DFT results

formula, functional, "C–H distance in the transition state, breaking bond [Å]", H-O bond length in the transition state (forming bond) [Å], "absolute value of the transition-state imaginary frequency, frozen slab [cm-1]", net adsorbate charge at the transition state from Bader analysis [e], ΔZPE‡ (forward) [eV]
the reaction CHCHCHCHCCH2C* + O* → CHCCHCHCCH2C* + OH* on Ir(100), rev-vdW-DF2, 1.37, 1.22, 1217, -1.10, -0.06